[r2SCAN+rVV10] ScIn4S7 (C2/m): magnetic moment = 0.0 μB/atom
[r2SCAN] silica (No. 180): magnetic moment = 0.0 μB/atom
[r2SCAN] Mg₄Cd₂SeS₅ (No. 156): magnetic moment = 0.0 μB/atom
[r2SCAN+U] CuFe₂PtO₄ (No. 166): magnetic moment = 0.0 μB/atom
[r2SCAN+U] LaGdCuO4 (Pbcm): magnetic moment = 0.0 μB/atom
[r2SCAN] LaCoN₂ (No. 122): magnetic moment = 0.0 μB/atom
[r2SCAN] copper vanadium selenide (No. 215): magnetic moment = 0.0 μB/atom
[HSE06] bismuth niobate (No. 52): magnetic moment = 0.0 μB/atom
[r2SCAN+rVV10] BiInS₃ (No. 62): magnetic moment = 0.0 μB/atom
[HSE06] TiGe3O8 (Cmmm): magnetic moment = 0.0 μB/atom
[r2SCAN+D4] Ta₂Nb₂C₃S₂ (No. 166): magnetic moment = 0.0 μB/atom
[r2SCAN] TiNiZn₂ (No. 216): magnetic moment = 0.0 μB/atom
[r2SCAN+rVV10] Mo₃Si₄O₈S₆ (No. 189): magnetic moment = 0.0 μB/atom
[r2SCAN+rVV10] Mg13ZnSe14 (P3m1): magnetic moment = 0.0 μB/atom
[r2SCAN] SrB4O7 (Pmn21): magnetic moment = 0.0 μB/atom
[r2SCAN] CsIr₃Te₈ (No. 2): magnetic moment = 0.0 μB/atom
[r2SCAN] CsRbGa₂TaO₅(AsO₄) (No. 6): magnetic moment = 0.0 μB/atom
[rev-vdW-DF2] Ge₂As₂Te₅ (No. 156): magnetic moment = 0.0 μB/atom
[r2SCAN] lithium oxide (No. 141): magnetic moment = 0.0 μB/atom
[r2SCAN] YMnFe₄ (No. 216): magnetic moment = 2.2 μB/atom
[r2SCAN] ZnIn₈Pb₂ (No. 123): magnetic moment = 0.0 μB/atom
[r2SCAN] vanadium monoxide (No. 59): magnetic moment = 0.0 μB/atom
[r2SCAN] NaB₃C (No. 62): magnetic moment = 0.0 μB/atom
[r2SCAN+rVV10] InGe3Te (R-3m): magnetic moment = 0.0 μB/atom
[r2SCAN+rVV10] ordered Mg₀.₅Zn₀.₅Se (No. 160): magnetic moment = 0.0 μB/atom
[r2SCAN+U] Nb₃VO₅ (No. 2): magnetic moment = 0.0 μB/atom
[r2SCAN] CsRbPbSnBi₂ (No. 19): magnetic moment = 0.0 μB/atom
[r2SCAN] Sr10O(AsO4)6 (P-6): magnetic moment = 0.0 μB/atom
[r2SCAN] Ba₂AgBiTi₄O₁₂ (No. 38): magnetic moment = 0.0 μB/atom
[r2SCAN] Co₂PtAl₃ (No. 164) (remark: the magnetic order is undecided): magnetic moment = 0.0 μB/atom
[r2SCAN] KBa₃Bi₂In₂O₁₂ (No. 166) (remark: the magnetic order is undecided): magnetic moment = 0.1 μB/atom
[r2SCAN] NbS₄ (No. 124): magnetic moment = 0.0 μB/atom